Computed values

compound, symmetry, theory, density of states within about 0.4 eV of the Fermi level [states/eV per atom]
Ir3Sc5, No. 193, PBEsol, 0.798